DFT results

| Compound | Space group | Theory | Enthalpy of mixing ΔH_mix from the P4/mmm end members TiAuAl2 and TiAuGa2 [meV per atom] |
|---|---|---|---|
| orthorhombic TiAuAlGa | Pmmm, orthorhombic | PET-MAD-S 1.6 (machine-learned potential) | 0.013 |